Computed values

MoAsP [Cmc21]; r²SCAN; net magnetization 0.00 μB/atom
MgBa2Si2O7 [C2/c]; r²SCAN; net magnetization 0.00 μB/atom